Q: What does PBEsol+D3 give for Bi$_{3}$S$_{4}$SbTe$_{2}$ in Cm (remark: doubtful: it includes the strain energy of another functional's geometry)?
A: The E$_{mix}$ (ref. Bi$_{2}$S$_{2}$Te and Sb$_{2}$S$_{2}$Te, both R3m) is -4.950 meV/atom.